Simulation summary

## CdAlSbS (R3m)
strained cells' stresses (r2SCAN+rVV10) results
longitudinal elastic modulus (AMSET input): 90 GPa